Simulation summary

r²SCAN gives the (11$\bar{2}$1) Au$_2$Al$_3$O$_6$ surface (space group P$\bar{6}$2m, hexagonal) a surface energy γ of 1.1 J/m².
r²SCAN+rVV10 predicts that the (121) PdPtSe$_2$ surface (space group P4$_2$/m, tetragonal) has a surface energy γ of 1.0 J/m².
r²SCAN predicts that the (0001) Ba$_3$Pd$_2$ surface (space group P6$_3$/mmc, hexagonal) has a surface energy γ of 0.2 J/m².
r²SCAN+rVV10 gives the (100) CdBeTe$_2$ surface (space group Pna2$_1$, orthorhombic) a surface energy γ of 0.4 J/m².